[PBEsol] CdZn2SSe2 (space group I-4m2): directionally averaged hole effective mass (harmonic mean) = 0.233 m_0, GH = 23.88 GPa, modulus of elasticity (Hill average) = 63.71 GPa, elastic stiffness coefficient c11 = 102.7 GPa, elastic stiffness coefficient c12 = 33.54 GPa